hybrid DFT (HSE06) predicts that an iron substitutional on gallium adjacent to a tin substitutional on gallium in wurtzite gallium(III) nitride (μ<sub>tot</sub>(q = +1) = 5 μB, μ<sub>tot</sub>(q = 0) = 4 μB, q = 0 in a metastable atomic configuration) has a ΔQ (+1/0) of 0.93 amu^½ Å and a largest atom displacement on changing charge state, +1/0 of 0.09 Å.
HSE06 on r2SCAN geometries gives an O atom (bonded to 4 Zn; 3.25 Å from the defect) at an O vacancy (charge 0; the missing O was bonded to 4 Zn; nearest metals Zn at 1.7 Å, Zn at 1.7 Å, Zn at 1.8 Å, Zn at 2.4 Å and Zn at 3.2 Å) in amorphous InZnO_x (In/Zn = 1/5) (remark: such values missed their lab check; a learned potential made the glass) a C_Q(¹⁷O) of -1.65 MHz.